DFT results

Sc₄IrAu₃ [P4/mmm]; DFT (r2SCAN); plasma frequency ωp: 5.56 eV; root-mean-square Fermi velocity: 5.83 ×10⁵ m/s; ρ0λ product: 9.86 ×10⁻¹⁶ Ω m²; minimum plasma frequency: 5.47 eV; maximum Drude plasma frequency: 5.61 eV; ρλ along the most favorable axis: 9.43 ×10⁻¹⁶ Ω m²
Ni2PdAl3 [P4/mmm]; DFT (r2SCAN); plasma frequency ωp: 6.93 eV; root-mean-square Fermi velocity: 7.96 ×10⁵ m/s; ρ0λ product: 8.36 ×10⁻¹⁶ Ω m²; minimum plasma frequency: 6.47 eV; maximum Drude plasma frequency: 7.14 eV; ρλ along the most favorable axis: 7.76 ×10⁻¹⁶ Ω m²
Ga₅Al₃ [C2/m]; DFT (r2SCAN); plasma frequency ωp: 11.18 eV; root-mean-square Fermi velocity: 14.9 ×10⁵ m/s; ρ0λ product: 6.15 ×10⁻¹⁶ Ω m²; minimum plasma frequency: 10.66 eV; maximum Drude plasma frequency: 11.54 eV; ρλ along the most favorable axis: 5.87 ×10⁻¹⁶ Ω m²
Ta₃NbZn₈ [P3m1]; DFT (r2SCAN); plasma frequency ωp: 2.58 eV; root-mean-square Fermi velocity: 3.34 ×10⁵ m/s; ρ0λ product: 28.8 ×10⁻¹⁶ Ω m²; minimum plasma frequency: 2.39 eV; maximum Drude plasma frequency: 2.91 eV; ρλ along the most favorable axis: 22.9 ×10⁻¹⁶ Ω m²
Sr₃MgGa [Cmcm]; DFT (r2SCAN); plasma frequency ωp: 2.24 eV; root-mean-square Fermi velocity: 3.15 ×10⁵ m/s; ρ0λ product: 35.1 ×10⁻¹⁶ Ω m²; minimum plasma frequency: 2.18 eV; maximum Drude plasma frequency: 2.32 eV; ρλ along the most favorable axis: 34.4 ×10⁻¹⁶ Ω m²
ScNi₄Al [F-43m]; DFT (r2SCAN); plasma frequency ωp: 3.67 eV; root-mean-square Fermi velocity: 2.92 ×10⁵ m/s; ρ0λ product: 11.2 ×10⁻¹⁶ Ω m²
Hf₅Ru₆Zn [Immm]; DFT (r2SCAN); plasma frequency ωp: 4.28 eV; root-mean-square Fermi velocity: 5.42 ×10⁵ m/s; ρ0λ product: 15.6 ×10⁻¹⁶ Ω m²; minimum plasma frequency: 3.93 eV; maximum Drude plasma frequency: 4.84 eV; ρλ along the most favorable axis: 12.9 ×10⁻¹⁶ Ω m²
Ba2SrCa7 [Cmmm]; DFT (r2SCAN); plasma frequency ωp: 1.37 eV; root-mean-square Fermi velocity: 2.24 ×10⁵ m/s; ρ0λ product: 69.1 ×10⁻¹⁶ Ω m²; minimum plasma frequency: 0.55 eV; maximum Drude plasma frequency: 1.99 eV; ρλ along the most favorable axis: 34.9 ×10⁻¹⁶ Ω m²